| formula | space group | system | theory | remark | substitution energy E<sub>sub</sub> [eV] |
|---|---|---|---|---|---|
| CoMn<sub>2</sub>TiO<sub>6</sub> | R3 | Sn substitutional on Mn (site 1 of 2), site fraction 1/8 | HSE06 | doubtful: it includes the strain energy of another functional's geometry | 0.39 |
| AgCu<sub>4</sub>Bi | F-43m | Pd substitutional on Cu, site fraction 1/16 | optB88-vdW | doubtful: it includes the strain energy of another functional's geometry | -0.48 |
| Ag<sub>2</sub>HgGeS<sub>2</sub>Se<sub>2</sub> | Fmm2 | Cl substitutional on Se, site fraction 1/8 | r²SCAN | doubtful | -0.04 |
| MgCd4S3Se2 | Cm | Hg substituting for Cd (site 4 of 4), 1 in 16 | PBEsol | doubtful: it relaxed to a cell whose proportions differ from the given one's by over 8% | 0.87 |
| ZrCu2Sn | P63/mmc | Ta substituting for Zr, 1 in 8 | HSE06 | - | 2.53 |
| Ca<sub>2</sub>RuNiGe<sub>2</sub> | P-4m2 | Co substitutional on Ru, site fraction 1/4 | r²SCAN+rVV10 | doubtful: it includes the strain energy of another functional's geometry | 0.27 |
| MgLaNO | Pca21 | Sb substituting for Mg, 1 in 8 | PBEsol | doubtful | 4.41 |
| Fe2Ge | P-62m | Cr substituting for Fe (12-fold site), 1 in 18 | r²SCAN | doubtful: the cells may differ in a second way, such as a distortion that only some of them made, so their differences needn't come from the stated change | 0.30 |
| SnGe<sub>11</sub> | R3 | As substitutional on Ge (site 2 of 7), site fraction 1/44 | LDA | doubtful: it includes the strain energy of another functional's geometry | 0.52 |
| La<sub>3</sub>Au<sub>3</sub>Sb<sub>4</sub> | I-43d | Bi substitutional on Sb, site fraction 1/16 | r²SCAN+D4+SOC | doubtful: it includes the strain energy of another functional's geometry | 0.45 |
| Sn3PtS4Se4 | P3m1 | Al substituting for Sn (site 1 of 3), 1 in 9 | PET-MAD-S 1.6 (machine-learned potential) | doubtful: it includes the strain energy of another functional's geometry | -0.75 |
| NbGe<sub>2</sub> | P6<sub>4</sub>22 | W substitutional on Nb, site fraction 1/9 | OFR2 | doubtful: it includes the strain energy of another functional's geometry | 1.44 |
| WAl<sub>5</sub> | P6<sub>3</sub>22 | Ge substitutional on Al (site 1 of 3), site fraction 1/40 | HSE06 | doubtful: it includes the strain energy of another functional's geometry | 0.97 |
| Rb<sub>2</sub>KAg<sub>3</sub>Sb<sub>2</sub> | R-3m | Sr substitutional on K, site fraction 1/4 | r²SCAN | doubtful | 0.62 |
| PdPt2NiGe2 | P3m1 | Au substituting for Pt (next to 4 Ge, 3 Pd and 3 Pt), 1 in 12 | HSE06 | - | 1.18 |
| Ta<sub>3</sub>Sn | P4/mmm | Pb substitutional on Sn, site fraction 1/8 | r²SCAN | - | 1.13 |